DFT results

At the MACE-MPA-0+D3(BJ) (machine-learned potential) level, monoclinic BiSb3Se3Te3 in #8 shows a formation energy of -0.2 eV/atom.

At the r2SCAN level, monoclinic SnGeSi6 in #8 shows a bulk modulus of 84 GPa.

At the HSEsol level, a sheet of ZrPtS2Se2 shows a theoretical widest gap near the Fermi level of 1.512 eV and a theoretical gap between filled and empty levels of 1.512 eV.

According to PBEsol, the (100) face of titanium dioxide(B) (film 17.5 angstroms in thickness) has a mean distance to the nearest neighbour of 1.843 Å, a distance between the film's outermost nuclei of 15.92 Å and a shortest distance between two atoms of 1.731 Å.

According to PBEsol, the (010) surface of Zn4S3Se in Cm (7.7 Å film) has a surface energy of 0.4 J/m2.

At the PBE level, a neutral N vacancy (site 2 of 8) in GeSi2N4 in Pm (28-atom cell) shows a mean outward shift of the defect site's first shell of neighbours of -0.086 Å and a largest shift of a host atom of 0.388 Å.

At the vdW-DF-cx level, NbGe2 in P3212 shows a density of states within about 0.4 eV of the Fermi level of 0.354 states/eV per atom.

According to HSE06@PBE, Ge substituting for In in a sheet of BiInS3 (1 in 7) has a theoretical gap between filled and empty levels of 0.782 eV, a net spin moment of the cell of 1 μB and a largest spin moment on one atom of 0.149 μB.

According to MACE-MPA-0 (machine-learned potential), a (11-20)-oriented rhombohedral Si2CGe surface in #160 (film 3.4 angstroms in thickness) has a surface energy of 0.7 J/m2.

According to r2SCAN+D3(BJ), a (10-11)-oriented rhombohedral LuInO3 surface in #148 (film 9.2 angstroms in thickness) has an ionization potential of 5.3 eV.

According to PBE+D3(BJ), a neutral Cd vacancy (next to 2 Cl and 4 I) in Cd2I3Cl in R-3m (24-atom cell) (remark: doubtful: the moment doesn't fit the electron count, so bands are partly filled on this k-mesh) has a theoretical widest gap near the Fermi level of 1.692 eV and a theoretical gap between filled and empty levels of 0.000 eV.

At the r2SCAN+D3(BJ)-ATM level, a (100) film of SrCaTi2O6 (about 8 Å thick, with Se for the outermost O) shows an electron affinity of 5.9 eV.